compound, system, theory, remark, ⁷¹Ga C_Q [MHz]
non-crystalline Ga-Zn oxide of metal composition Ga:Zn = 1:5, "Ga atom (bonded to 4 O; 3.96 Å from the defect) at an O vacancy (charge 0; the missing O was bonded to 4 Zn; nearest metals Zn at 1.6 Å, Zn at 1.7 Å, Zn at 1.7 Å, Zn at 1.9 Å and Zn at 3.7 Å)", LAK on r2SCAN geometries, such values missed their lab check; a learned potential made the glass, 23.6
amorphous In-Ga-Zn oxide (In:Ga:Zn = 3:2:1), "Ga atom (bonded to 4 O; 3.95 Å from the defect) at an O vacancy holding two H (charge 0; as two H on metals; the missing O was bonded to 2 In, 1 Ga and 1 Zn; nearest metals Zn at 1.9 Å, Ga at 2.1 Å, In at 2.5 Å, In at 3.1 Å and In at 3.6 Å)", HSE06 on r2SCAN geometries, "such values missed their lab check; a learned potential made the glass; the sign means little, as η is near 1", 8.8